With PBE, we obtain for the ordered Sn<sub>0.5</sub>Si<sub>0.5</sub> (100) surface [No. 119] (10.7 Å thick film) a surface energy of 0.6 J/m2. Calculations on Au<sub>3</sub>AgIn [No. 156] with PBE yield an average DOS within approximately ±0.4 eV of the Fermi level of 0.380 states/eV per atom. With PBE+D4, we obtain for the antifluorite Rb<sub>2</sub>S (111) surface [No. 225] (18.1 Å thick film) a conduction band minimum below the vacuum level of 1.0 eV. With PBE, we obtain for YLuO<sub>3</sub> [No. 161] a ΔE<sub>f</sub> of -3.6 eV/atom. With PBEsol, we obtain for the NiTi<sub>2</sub> (111) surface [No. 225] (10.0 Å thick film) a mean nearest-neighbor separation of 2.479 Å, a vertical distance between the film's topmost and bottommost nuclei of 8.184 Å and a separation of the closest pair of atoms of 2.472 Å. Calculations on η-AuSn<sub>4</sub> [No. 68] with optB88-vdW yield an average DOS within approximately ±0.2 eV of the Fermi level of 0.440 states/eV per atom. With MACE-MPA-0 (machine-learned potential), we obtain for Ta<sub>2</sub>NbN<sub>5</sub> [No. 36] a K<sub>0</sub> of 212 GPa. Calculations on BaSO<sub>3</sub> [No. 62] with SevenNet-l3i5 (machine-learned potential) yield a ΔE<sub>f</sub> of -2.2 eV/atom. In experiments on BaSO3 (P21/m), the formation enthalpy is -282.5 kcal/mol (298 K).